DFT results

SrPt2GaGe in P4/nmm was studied in hybrid DFT (HSE06), where its computed band gap equals 0.00 eV. Within DFT (r2SCAN), Fe_Ga (next to 3 As and 1 P) in Ga3Al2P2As3 in C2 (1 in 9) is found to have a substitution energy of 1.65 eV.